compound & case & theory & remark & adsorption energy of the reactant in the initial state, negative when bound [eV] & energy of the product relative to the separated reactants [eV] \\
\hline
silanol-terminated alpha-cristobalite SiO2 (101) surface, 4.9 OH nm⁻², all single silanols & etch step (*NH)(*O)2SiF + H2O(g) → (*O)2SiF(OH)···*NH2 (H2O adding across the Si-N back bond; NH in place of one of the site's O neighbours), surface unit cell of 1.63 nm² & rev-vdW-DF2//r²SCAN+rVV10 & not checked against measurements & -0.63 & -0.11 \\